Simulation summary

| compound | symmetry | system | method | remark | result | measured |
|---|---|---|---|---|---|---|
| Co2CaSi2 | - | slab cut parallel to the (100) plane, film thickness ~10 Å | HSE06 | - | near-Fermi-level density of states (DOS, window half-width ≈ 0.2 eV) 0.332 states/eV per atom | - |
| Co2CaP2 | P4/nmm | - | PBEsol+SOC | - | near-Fermi-level density of states (DOS, window half-width ≈ 0.2 eV) 0.584 states/eV per atom | - |
| Nb2HfCN2 (110) | I4mm | thickness t = 6.7 Å | rev-vdW-DF2 | - | near-Fermi-level density of states (DOS, window half-width ≈ 0.2 eV) 0.376 states/eV per atom | - |
| Mo2WGe6 (001) | Fmmm | thickness t = 14.0 Å | LDA | - | near-Fermi-level density of states (DOS, window half-width ≈ 0.2 eV) 0.625 states/eV per atom | - |
| Pd2MgSr (11-20) | R-3m | thickness t = 4.5 Å | N12 | - | near-Fermi-level density of states (DOS, window half-width ≈ 0.2 eV) 0.574 states/eV per atom | - |
| Ga4Mn5V (110) | P4/mmm | thickness t = 4.0 Å | LDA | doubtful | near-Fermi-level density of states (DOS, window half-width ≈ 0.2 eV) 0.882 states/eV per atom; spin polarisation near the Fermi level -47.67 %; largest local spin magnetic moment μ_spin 3.461 μB | - |
| Zn5AuPd4 | P4/mmm | - | r2SCAN | - | near-Fermi-level density of states (DOS, window half-width ≈ 0.2 eV) 0.255 states/eV per atom | - |
| rock-salt RuH (110) | - | thickness t = 11.2 Å | r2SCAN | - | near-Fermi-level density of states (DOS, window half-width ≈ 0.2 eV) 0.690 states/eV per atom | - |
| Cu4PdMg5 (110) | P4/mmm | thickness t = 4.4 Å | r2SCAN+SOC | - | near-Fermi-level density of states (DOS, window half-width ≈ 0.2 eV) 0.472 states/eV per atom | - |
| ordered Mg0.8Zn0.2In (110) | P4/mmm | thickness t = 4.5 Å | r2SCAN | doubtful | near-Fermi-level density of states (DOS, window half-width ≈ 0.2 eV) 0.474 states/eV per atom | - |
| Al6CuRu3 (010) | Amm2 | thickness t = 8.7 Å | r2SCAN | - | near-Fermi-level density of states (DOS, window half-width ≈ 0.2 eV) 0.385 states/eV per atom | - |
| FeHfP (100) | Pnma | thickness t = 15.5 Å | r2SCAN | - | near-Fermi-level density of states (DOS, window half-width ≈ 0.2 eV) 0.627 states/eV per atom | - |
| Au2SiTe4 | I-42m | (101) surface, 15.6 Å film | HISS | - | near-Fermi-level density of states (DOS, window half-width ≈ 0.2 eV) 0.471 states/eV per atom | - |
| PtCaSi (010) | P21/c | thickness t = 11.5 Å | r2SCAN | - | near-Fermi-level density of states (DOS, window half-width ≈ 0.2 eV) 0.345 states/eV per atom | - |
| AgNiMg2 (110) | Fm-3m | thickness t = 11.1 Å | HLE17 | - | near-Fermi-level density of states (DOS, window half-width ≈ 0.2 eV) 0.414 states/eV per atom | - |
| AgAuMg2 | Fm-3m | - | r2SCAN+D3(BJ)-ATM+SOC | - | near-Fermi-level density of states (DOS, window half-width ≈ 0.2 eV) 0.258 states/eV per atom; average band velocity magnitude at EF 12.79 10⁵ m/s | - |
| ordered Ta0.75Nb0.25N (100) | Imm2 | thickness t = 7.3 Å | r2SCAN | - | near-Fermi-level density of states (DOS, window half-width ≈ 0.2 eV) 0.456 states/eV per atom | - |
| Sc3SeS2 (001) | Immm | thickness t = 16.7 Å | optB86b-vdW | - | near-Fermi-level density of states (DOS, window half-width ≈ 0.2 eV) 0.690 states/eV per atom | - |
| Fe | Fm-3m | - | PBEsol | doubtful | near-Fermi-level density of states (DOS, window half-width ≈ 0.2 eV) 1.623 states/eV per atom; average band velocity magnitude at EF 3.741 10⁵ m/s; largest local spin magnetic moment μ_spin 0.056 μB | Fe (γ, Fm-3m): ordered moment 0.7 μB (for Fe, neutron diffraction) |
| Zn6Au2Pd (100) | C2/m | thickness t = 12.5 Å | HSE06 | - | near-Fermi-level density of states (DOS, window half-width ≈ 0.2 eV) 0.272 states/eV per atom | - |
| PdHfSi | P-62m | - | r2SCAN+rVV10+SOC | - | near-Fermi-level density of states (DOS, window half-width ≈ 0.2 eV) 0.357 states/eV per atom | - |
| In5Ir2 (001) | C2/c | thickness t = 11.4 Å | BEEF-vdW | - | near-Fermi-level density of states (DOS, window half-width ≈ 0.2 eV) 0.398 states/eV per atom | - |
| Zn5Pd4Hf (101) | P4/mmm | thickness t = 12.1 Å | PBEsol | - | near-Fermi-level density of states (DOS, window half-width ≈ 0.2 eV) 0.432 states/eV per atom | - |
| VMoMnFeAl | R3m | (11-20) surface, 6.1 Å film | HSE06 | - | near-Fermi-level density of states (DOS, window half-width ≈ 0.2 eV) 0.488 states/eV per atom | - |
| IrZr | Cmcm | - | vdW-DF3-opt2 | - | near-Fermi-level density of states (DOS, window half-width ≈ 0.2 eV) 0.387 states/eV per atom | - |
| HfZrS2Te2 | Cm | sheet, 2 layers | LDA | - | near-Fermi-level density of states (DOS, window half-width ≈ 0.2 eV) 0.141 states/eV per atom | - |
| Hf2N (010) | Pnnm | thickness t = 10.9 Å | HSE06 | - | near-Fermi-level density of states (DOS, window half-width ≈ 0.2 eV) 0.448 states/eV per atom | - |
| AlGaZn2Ca | Imm2 | - | r2SCAN+rVV10 | - | near-Fermi-level density of states (DOS, window half-width ≈ 0.2 eV) 0.338 states/eV per atom | - |
| CuPt2W (110) | P4/mmm | thickness t = 7.8 Å | r2SCAN | - | near-Fermi-level density of states (DOS, window half-width ≈ 0.2 eV) 0.631 states/eV per atom | - |
| WNb2HfN4 (11-20) | P-6m2 | thickness t = 7.4 Å | MVS | - | near-Fermi-level density of states (DOS, window half-width ≈ 0.2 eV) 0.350 states/eV per atom | - |
| Ga2Al3 | R-3m | (10-11) surface, 10.0 Å film | r2SCAN | - | near-Fermi-level density of states (DOS, window half-width ≈ 0.2 eV) 0.387 states/eV per atom | - |
| MnB | Cmcm | (100) surface, 8.7 Å film | LDA | - | near-Fermi-level density of states (DOS, window half-width ≈ 0.2 eV) 0.924 states/eV per atom; spin polarisation near the Fermi level 0.62 %; largest local spin magnetic moment μ_spin 2.852 μB | - |